| formula | system | method | remark | molecular adsorption energy (negative if bound) [eV] |
|---|---|---|---|---|
| bare Cu(111) surface | RuO4 adsorbed on a full inhibitor layer of methanesulfonic acid (bound by MeSO3H → CH3SO3* + ½ H2; 5.4 per nm²), less one molecule per cell,, surface cell area 1.48 nm² | r2SCAN+rVV10 | not checked against measurements; the inhibitors move aside, over an unknown barrier; the reference layer relaxed to a lower form | -2.03 |
| bare W(110) surface | tetrakis(ethylmethylamido)hafnium adsorbed on a full inhibitor layer of acetylacetone (enol) (bound by Hacac → C5H7O2* + ½ H2; 2.7 per nm²), less one molecule per cell,, surface cell area 1.48 nm² | optB88-vdW//r2SCAN+rVV10 | not checked against measurements | -1.23 |
| a-SiO2 (4.1 OH/nm²) | butanal adsorbed, surface cell area 1.45 nm² | rev-vdW-DF2//r2SCAN+rVV10 | not checked against measurements; one patch of a glass that a learned potential made; the slab has a lower form | -1.14 |
| bare Mo(110) surface | Mo(CO)6 adsorbed on a full inhibitor layer of CF3COOH (bound by CF3COOH → C2OF3* + O* + ½ H2; 3.9 per nm²), less one molecule per cell,, surface cell area 1.54 nm² | optB88-vdW//r2SCAN+rVV10 | not checked against measurements | -0.88 |
| TiN(111) with θ(O) = 1 at the next N sites and θ(H) = 1/3 on top of the O | isopropoxodimethylaluminium adsorbed, surface cell area 0.93 nm² | rev-vdW-DF2//r2SCAN+rVV10 | not checked against measurements | -0.62 |
| bare Pt(111) surface | MoO2Cl2 adsorbed on a full inhibitor layer of butanethiol (bound by BuSH → C4H9S* + ½ H2; 5.4 per nm²), surface cell area 1.67 nm² | rev-vdW-DF2//r2SCAN+rVV10 | not checked against measurements | -0.51 |
| amorphous Si3N4 with 4.3 NH2 and 4.3 NH per nm² | PH3 adsorbed, 1.16 nm² cell | ωB97M-V//r2SCAN+rVV10 | not checked against measurements; one patch of a glass that a learned potential made; the slab has a lower form | -0.36 |
| bare Ru(0001) surface | (cyclopentadienyl)tris(dimethylamido)hafnium adsorbed on a full inhibitor layer of pyridine (bound by pyridine → pyridine*; 2.5 per nm²), less one molecule per cell,, surface cell area 1.57 nm² | r2SCAN+rVV10 | not checked against measurements | -1.98 |
| a-HfO2 (6.7 OH/nm²) | benzoic acid adsorbed, surface cell area 1.19 nm² | ωB97M-V//r2SCAN+rVV10 | not checked against measurements; one patch of a glass that a learned potential made | -1.80 |
| a-Al2O3 (7.2 OH/nm²) | tetrakis(dimethylamido)hafnium adsorbed on a full inhibitor layer of aniline (bound by aniline + OH* → C6H6N* + H2O; 4.5 per nm²), surface cell area 1.11 nm² | ωB97M-V//r2SCAN+rVV10 | not checked against measurements; one patch of a glass that a learned potential made; the slab has a lower form | -0.82 |
| Cu2O(100) with bridging OH at an areal density of 5.6/nm², standing in for copper's native oxide | MoCl5 adsorbed on a full inhibitor layer of ethanol (bound by EtOH + OH* → C2H5O* + H2O; 5.6 per nm²), less one molecule per cell,, surface cell area 1.43 nm² | rev-vdW-DF2//r2SCAN+rVV10 | not checked against measurements | -1.10 |